First-principles data

Compound; Case; Functional; Remark; Transition level above valence band of monolayer WS2 (+1/0) [eV]; Transition level above valence band of monolayer WS2 (0/-1) [eV]
O vacancy plus N close to the interface between amorphous HfO2 and a WS2 monolayer; 1.1 Å deep in a-HfO2, measured from interface 1; HISS; "one site in one model; a metastable level in HSE06; the same calculation in HSE06 missed its lab check"; 1.79; 1.84